DFT results

reaction TaCp(CO)4(g) + 2/3 Si3H8(g) → TaSi2(s) + 5/2 C2H4(g) + 4 CO(g) + 1/6 H2(g); optB88-vdW//rev-vdW-DF2 (remark: this method missed its lab check, putting depositions too far uphill); ZPE-uncorrected reaction energy (electronic energies only) 2.30 eV; reaction free energy at 200 °C with each gas at 1 bar -1.03 eV; reaction free energy at 300 °C with each gas at 1 bar -1.73 eV; reaction free energy at 400 °C with each gas at 1 bar -2.41 eV
reaction TiBr4(g) + Si2Cl6(g) + 5 H2(g) → TiSi2(s) + 4 HBr(g) + 6 HCl(g); rev-vdW-DF2 (remark: this method missed its lab check, putting depositions too far uphill); ZPE-uncorrected reaction energy (electronic energies only) 7.55 eV; reaction free energy at 200 °C with each gas at 1 bar 5.35 eV; reaction free energy at 300 °C with each gas at 1 bar 4.90 eV; reaction free energy at 400 °C with each gas at 1 bar 4.47 eV
reaction MoBr4(g) + CH3OH(g) → Mo(s) + CO(g) + 4 HBr(g); optB88-vdW//rev-vdW-DF2 (remark: this method missed its lab check, putting depositions too far uphill); ZPE-uncorrected reaction energy (electronic energies only) 2.65 eV; reaction free energy at 200 °C with each gas at 1 bar 0.38 eV; reaction free energy at 300 °C with each gas at 1 bar 0.00 eV; reaction free energy at 400 °C with each gas at 1 bar -0.37 eV
the reaction Ir(EtCp)(cod)(g) + 81/2 O3(g) → Ir(s) + 15 CO2(g) + 81/2 O2(g) + 21/2 H2O(g), cod: 1,5-cyclooctadiene; r2SCAN+rVV10//rev-vdW-DF2 (remark: this method missed its lab check, putting depositions too far uphill); ZPE-uncorrected reaction energy (electronic energies only) -156.11 eV; reaction free energy at 200 °C with each gas at 1 bar -172.70 eV; reaction free energy at 300 °C with each gas at 1 bar -176.30 eV; reaction free energy at 400 °C with each gas at 1 bar -179.80 eV
reaction Cu(acac)2(g) + 4 Al(CH3)3(g) → CuAl2(s) + 2 Al(acac)(CH3)2(g) + 8/3 CH3CCH(g) + 20/3 H2(g), acac: acetylacetonate; r2SCAN+rVV10//rev-vdW-DF2 (remark: this method missed its lab check, putting depositions too far uphill); ZPE-uncorrected reaction energy (electronic energies only) 2.63 eV; reaction free energy at 200 °C with each gas at 1 bar -1.36 eV; reaction free energy at 300 °C with each gas at 1 bar -1.97 eV; reaction free energy at 400 °C with each gas at 1 bar -2.59 eV
reaction Sc(Me-amd)Cp2(g) + 3 Al(CH3)3(g) → Al3Sc(s) + 21/5 CpH(g) + 2 HCN(g) + 47/5 H2(g), Me-amd: N,N'-dimethylacetamidinate; optB88-vdW//rev-vdW-DF2 (remark: this method missed its lab check, putting depositions too far uphill); ZPE-uncorrected reaction energy (electronic energies only) 11.71 eV; reaction free energy at 200 °C with each gas at 1 bar 3.90 eV; reaction free energy at 300 °C with each gas at 1 bar 2.64 eV; reaction free energy at 400 °C with each gas at 1 bar 1.38 eV
reaction MoO2Cl2(g) + 3 SiH3CH3(g) → MoSi2(s) + SiCl2(g) + 2 CO(g) + 15/2 H2(g) + CH3(g); optB88-vdW//rev-vdW-DF2 (remark: this method missed its lab check, putting depositions too far uphill); ZPE-uncorrected reaction energy (electronic energies only) 6.16 eV; reaction free energy at 200 °C with each gas at 1 bar 0.97 eV; reaction free energy at 300 °C with each gas at 1 bar 0.08 eV; reaction free energy at 400 °C with each gas at 1 bar -0.82 eV
reaction Ru(EtCp)2(g) + AlH3(N(CH3)3)(g) → RuAl(s) + 2 cyclo[C(CHCH3)CHCHCHCH](g) + N(CH3)3(g) + 5/2 H2(g); optB88-vdW//rev-vdW-DF2 (remark: this method missed its lab check, putting depositions too far uphill); ZPE-uncorrected reaction energy (electronic energies only) 1.25 eV; reaction free energy at 200 °C with each gas at 1 bar -1.57 eV; reaction free energy at 300 °C with each gas at 1 bar -2.08 eV; reaction free energy at 400 °C with each gas at 1 bar -2.60 eV
the reaction RhCp(CO)2(g) + AlI3(g) + 1/2 H2(g) → RhAl(s) + CpH(g) + 2 CO(g) + 3/2 I2(g); optB88-vdW//rev-vdW-DF2 (remark: this method missed its lab check, putting depositions too far uphill); ZPE-uncorrected reaction energy (electronic energies only) 2.00 eV; reaction free energy at 200 °C with each gas at 1 bar 0.72 eV; reaction free energy at 300 °C with each gas at 1 bar 0.47 eV; reaction free energy at 400 °C with each gas at 1 bar 0.22 eV
reaction 7/6 [Al(N(CH3)2)3]2(g) + TiCl4(g) → TiAl(s) + 4/3 AlCl3(g) + 7/2 HN(CH3)2(g) + 7/2 CH3NCH2(g); r2SCAN+rVV10//rev-vdW-DF2 (remark: this method missed its lab check, putting depositions too far uphill); ZPE-uncorrected reaction energy (electronic energies only) 8.69 eV; reaction free energy at 200 °C with each gas at 1 bar 3.25 eV; reaction free energy at 300 °C with each gas at 1 bar 2.20 eV; reaction free energy at 400 °C with each gas at 1 bar 1.17 eV
reaction [RuF5]2(g) + 11/2 SiH3N(CH3)2(g) → Ru2Si3(s) + 5/2 SiF4(g) + 11/2 CH3NCH2(g) + 11 H2(g); rev-vdW-DF2 (remark: this method missed its lab check, putting depositions too far uphill); ZPE-uncorrected reaction energy (electronic energies only) -15.26 eV; reaction free energy at 200 °C with each gas at 1 bar -23.69 eV; reaction free energy at 300 °C with each gas at 1 bar -25.17 eV; reaction free energy at 400 °C with each gas at 1 bar -26.67 eV
reaction Rh(CH2CHCH2)(CO)2(g) + 5/2 HCHO(g) → Rh(s) + CH3CHCH2(g) + 9/2 CO(g) + 2 H2(g); optB88-vdW//rev-vdW-DF2 (remark: this method missed its lab check, putting depositions too far uphill); ZPE-uncorrected reaction energy (electronic energies only) 1.54 eV; reaction free energy at 200 °C with each gas at 1 bar -1.44 eV; reaction free energy at 300 °C with each gas at 1 bar -1.97 eV; reaction free energy at 400 °C with each gas at 1 bar -2.50 eV
the reaction Nb(CH3O)5(g) + Si2Cl6(g) + 1/2 H2(g) → NbSi2(s) + 5 HCHO(g) + 6 HCl(g); optB88-vdW//rev-vdW-DF2 (remark: this method missed its lab check, putting depositions too far uphill); ZPE-uncorrected reaction energy (electronic energies only) 12.59 eV; reaction free energy at 200 °C with each gas at 1 bar 5.96 eV; reaction free energy at 300 °C with each gas at 1 bar 4.79 eV; reaction free energy at 400 °C with each gas at 1 bar 3.63 eV
the reaction 3 IrF6(g) + 19 SiH2I2(g) → Ir3Si5(s) + 9/2 SiF4(g) + 19/2 SiI4(g) + 19 H2(g); optB88-vdW//rev-vdW-DF2 (remark: this method missed its lab check, putting depositions too far uphill); ZPE-uncorrected reaction energy (electronic energies only) -46.11 eV; reaction free energy at 200 °C with each gas at 1 bar -50.27 eV; reaction free energy at 300 °C with each gas at 1 bar -51.02 eV; reaction free energy at 400 °C with each gas at 1 bar -51.82 eV
reaction RuOF4(g) + SiH(CH3)3(g) → Ru(s) + SiF4(g) + CO(g) + 2 H2(g) + 2 CH3(g); rev-vdW-DF2 (remark: this method missed its lab check, putting depositions too far uphill); ZPE-uncorrected reaction energy (electronic energies only) -2.89 eV; reaction free energy at 200 °C with each gas at 1 bar -5.91 eV; reaction free energy at 300 °C with each gas at 1 bar -6.43 eV; reaction free energy at 400 °C with each gas at 1 bar -6.95 eV
reaction [NiCl2]2(g) + 8/7 SiH3CH3(g) → Ni2Si(s) + 1/7 SiCl4(g) + 8/7 CH3(g) + 24/7 HCl(g); r2SCAN+rVV10//rev-vdW-DF2 (remark: this method missed its lab check, putting depositions too far uphill); ZPE-uncorrected reaction energy (electronic energies only) -0.91 eV; reaction free energy at 200 °C with each gas at 1 bar -2.31 eV; reaction free energy at 300 °C with each gas at 1 bar -2.57 eV; reaction free energy at 400 °C with each gas at 1 bar -2.83 eV
reaction Pt(CH3)2(cod)(g) + SiH2I2(g) → PtSi(s) + 4 C2H2(g) + 3 H2(g) + 2 CH3(g) + 2 I(g), cod: 1,5-cyclooctadiene; r2SCAN+rVV10//rev-vdW-DF2 (remark: this method missed its lab check, putting depositions too far uphill); ZPE-uncorrected reaction energy (electronic energies only) 15.34 eV; reaction free energy at 200 °C with each gas at 1 bar 8.01 eV; reaction free energy at 300 °C with each gas at 1 bar 6.71 eV; reaction free energy at 400 °C with each gas at 1 bar 5.40 eV
overall reaction WCl<sub>6</sub>(g) + 5 SiH<sub>2</sub>I<sub>2</sub>(g) = WSi<sub>2</sub>(s) + 3 SiCl<sub>2</sub>(g) + 10 HI(g); rev-vdW-DF2 (remark: this method missed its lab check, putting depositions too far uphill); ZPE-uncorrected reaction energy (electronic energies only) 6.00 eV; reaction free energy at 200 °C with each gas at 1 bar 0.90 eV; reaction free energy at 300 °C with each gas at 1 bar -0.04 eV; reaction free energy at 400 °C with each gas at 1 bar -0.98 eV
the reaction 27/4 RhSi(s) + [RhCl3]2(g) → 7/4 Rh5Si3(s) + 3/2 SiCl4(g); rev-vdW-DF2 (remark: this method missed its lab check, putting depositions too far uphill); ZPE-uncorrected reaction energy (electronic energies only) -7.29 eV; reaction free energy at 200 °C with each gas at 1 bar -7.53 eV; reaction free energy at 300 °C with each gas at 1 bar -7.58 eV; reaction free energy at 400 °C with each gas at 1 bar -7.62 eV
reaction 1/3 [CuCl]3(g) → Cu(s) + 1/2 Cl2(g); RPBE//rev-vdW-DF2 (remark: this method missed its lab check, putting depositions too far uphill); ZPE-uncorrected reaction energy (electronic energies only) 0.90 eV; reaction free energy at 200 °C with each gas at 1 bar 0.86 eV; reaction free energy at 300 °C with each gas at 1 bar 0.85 eV; reaction free energy at 400 °C with each gas at 1 bar 0.85 eV
the reaction 7 CuAl2(s) + Al(C2H5)3(g) → 2 Al4C3(s) + 7 CuAl(s) + 15/2 H2(g); r2SCAN+rVV10//rev-vdW-DF2 (remark: this method missed its lab check, putting depositions too far uphill); ZPE-uncorrected reaction energy (electronic energies only) -1.11 eV; reaction free energy at 200 °C with each gas at 1 bar -5.41 eV; reaction free energy at 300 °C with each gas at 1 bar -5.98 eV; reaction free energy at 400 °C with each gas at 1 bar -6.56 eV
the reaction Ni(tmeda)Cl2(g) + 5 SiH2I2(g) → NiSi2(s) + tmeda(g) + 1/2 SiCl4(g) + 5/2 SiI4(g) + 5 H2(g), tmeda: tetramethylethylenediamine; optB88-vdW//rev-vdW-DF2 (remark: this method missed its lab check, putting depositions too far uphill); ZPE-uncorrected reaction energy (electronic energies only) -1.93 eV; reaction free energy at 200 °C with each gas at 1 bar -3.41 eV; reaction free energy at 300 °C with each gas at 1 bar -3.67 eV; reaction free energy at 400 °C with each gas at 1 bar -3.94 eV
reaction Ir(MeCp)(chd)(g) → Ir(s) + 33/4 C(s) + 15/4 CH4(g), chd: 1,3-cyclohexadiene; rev-vdW-DF2 (remark: this method missed its lab check, putting depositions too far uphill); ZPE-uncorrected reaction energy (electronic energies only) -5.45 eV; reaction free energy at 200 °C with each gas at 1 bar -7.22 eV; reaction free energy at 300 °C with each gas at 1 bar -7.55 eV; reaction free energy at 400 °C with each gas at 1 bar -7.87 eV
reaction CoH(PF3)4(g) + SiCl4(g) + 3/2 H2(g) → CoSi(s) + 4 PF3(g) + 4 HCl(g); r2SCAN+rVV10//rev-vdW-DF2 (remark: this method missed its lab check, putting depositions too far uphill); ZPE-uncorrected reaction energy (electronic energies only) 4.97 eV; reaction free energy at 200 °C with each gas at 1 bar 1.28 eV; reaction free energy at 300 °C with each gas at 1 bar 0.57 eV; reaction free energy at 400 °C with each gas at 1 bar -0.13 eV
reaction 17/3 NiAl(s) + NiCp(NO)(g) → 4/3 Ni5Al3(s) + 1/3 Al2O3(s) + AlN(s) + 15/4 C(s) + 5/4 CH4(g); rev-vdW-DF2 (remark: this method missed its lab check, putting depositions too far uphill); ZPE-uncorrected reaction energy (electronic energies only) -9.30 eV; reaction free energy at 200 °C with each gas at 1 bar -8.93 eV; reaction free energy at 300 °C with each gas at 1 bar -8.85 eV; reaction free energy at 400 °C with each gas at 1 bar -8.76 eV
reaction Co(acac)2(g) + 2 Al(CH3)2Cl(g) → CoAl(s) + 1/2 AlCl3(g) + 1/2 AlCl(g) + 7/2 C2H4(g) + 4 CO(g) + 3 CH4(g), acac: acetylacetonate; optB88-vdW//rev-vdW-DF2 (remark: this method missed its lab check, putting depositions too far uphill); ZPE-uncorrected reaction energy (electronic energies only) 5.05 eV; reaction free energy at 200 °C with each gas at 1 bar -1.15 eV; reaction free energy at 300 °C with each gas at 1 bar -2.32 eV; reaction free energy at 400 °C with each gas at 1 bar -3.47 eV
reaction Ti(CH3)2Cp2(g) + 17/2 [AlH(CH3)2]2(g) → Al3Ti(s) + 2 AlCp(g) + 12 Al(CH3)3(g) + 17/2 H2(g); optB88-vdW//rev-vdW-DF2 (remark: this method missed its lab check, putting depositions too far uphill); ZPE-uncorrected reaction energy (electronic energies only) 8.12 eV; reaction free energy at 200 °C with each gas at 1 bar -1.66 eV; reaction free energy at 300 °C with each gas at 1 bar -3.52 eV; reaction free energy at 400 °C with each gas at 1 bar -5.38 eV